formula  symmetry  method  density of states within about 0.2 eV of the Fermi energy [states/eV per atom]
orthorhombic Si2 V1 Zr1  Pmn2₁  PBE  0.645